First-principles data

- MoPd7 (space group I4/mmm, tetragonal), (100) slab, 9.7 Å film: PBEsol surface energy 2.11 J/m^2
- Co8Ni (space group I4/mmm): PBEsol lattice parameter a 7.346 Å, unit-cell edge length c 3.473 Å
- MoPd2Si3 (space group Pmc2_1, orthorhombic): PBEsol density of states N(E) averaged over approximately E_F ± 0.4 eV 0.271 states/eV per atom, Voigt–Reuss–Hill shear modulus 93.44 GPa, modulus of elasticity (Hill average) 241.7 GPa, VRH Poisson's ratio 0.293, isotropic aggregate V_P 6.496 km/s, S-wave velocity of the polycrystalline material 3.512 km/s
- Mn3WO6 (space group R-3, rhombohedral), neutral Mn self-interstitial (Mn_i), 40-atom cell: HSE12 (remark: not the ground state) computed widest gap in the density of states around E_F 2.063 eV, computed energy separation between the highest filled and lowest empty states 2.063 eV, total spin magnetic moment of the cell 63 Bohr magnetons, max. atomic spin moment m_s 4.417 Bohr magnetons